Calculated properties

When La$_3$Ni$_2$Cu$_2$Ge$_2$Si$_2$ (Immm) is calculated with r2SCAN meta-GGA, the field gradient Vzz (Ni) is 4.36 ×10²¹ V/m², the field gradient's asymmetry (Ni) is 0.32, the quadrupole coupling size (Ni) is 17.1 MHz, the highest NQR line (Ni) is 8.69 MHz, the field gradient Vzz (Cu) is 0.40 ×10²¹ V/m² and the field gradient's asymmetry (Cu) is 0.22.

When the Sc-Ag compound Sc$_5$Ag (P4/mmm) is calculated with r2SCAN meta-GGA, the field gradient Vzz (Ag) is -6.03 ×10²¹ V/m² and the field gradient's asymmetry (Ag) is 0.00.

When the Ru-Rh compound RuRh$_4$ (I4/m) is calculated with r2SCAN meta-GGA, the field gradient Vzz (Ru) is 0.26 ×10²¹ V/m², the field gradient's asymmetry (Ru) is 0.00, the quadrupole coupling size (Ru) is 2.86 MHz, the highest NQR line (Ru) is 0.857 MHz, the field gradient Vzz (Rh) is -0.28 ×10²¹ V/m² and the field gradient's asymmetry (Rh) is 0.00.

We ran r2SCAN+U on Ti$_3$Sn$_2$V(PO$_4$)$_6$ (R3) and found that its field gradient Vzz (V) is 7.23 ×10²¹ V/m², its field gradient's asymmetry (V) is 0.00, its quadrupole coupling size (V) is 9.09 MHz and its highest NQR line (V) is 1.95 MHz.

We ran r2SCAN meta-GGA on the La-Ni-Zn compound LaNi$_4$Zn (Cmmm) and found that its field gradient Vzz (La) is 6.71 ×10²¹ V/m², its field gradient's asymmetry (La) is 0.12, its quadrupole coupling size (La) is 33.4 MHz, its highest NQR line (La) is 7.15 MHz, its field gradient Vzz (Zn) is -6.72 ×10²¹ V/m² and its field gradient's asymmetry (Zn) is 0.98.

We ran r2SCAN meta-GGA on Ba2LaPt4Sn3 (P-4m2) and found that its field gradient Vzz (Ba) is -5.27 ×10²¹ V/m², its field gradient's asymmetry (Ba) is 0.93, its quadrupole coupling size (Ba) is 30.1 MHz, its highest NQR line (Ba) is 17.1 MHz, its field gradient Vzz (La) is 20.9 ×10²¹ V/m² and its field gradient's asymmetry (La) is 0.00.

We ran r2SCAN meta-GGA on Cs2RbPaF8 (I-4m2) and found that its field gradient Vzz (Rb) is -1.81 ×10²¹ V/m², its field gradient's asymmetry (Rb) is 0.00, its quadrupole coupling size (Rb) is 5.84 MHz, its highest NQR line (Rb) is 2.92 MHz, its field gradient Vzz (Pa) is -0.091 ×10²¹ V/m² and its field gradient's asymmetry (Pa) is 0.00.

We ran r2SCAN meta-GGA on Cu2HgS (I-42d) and found that its field gradient Vzz (Cu) is -8.10 ×10²¹ V/m², its field gradient's asymmetry (Cu) is 0.27, its quadrupole coupling size (Cu) is 43.1 MHz, its highest NQR line (Cu) is 21.8 MHz, its field gradient Vzz (S) is 2.69 ×10²¹ V/m² and its field gradient's asymmetry (S) is 0.00.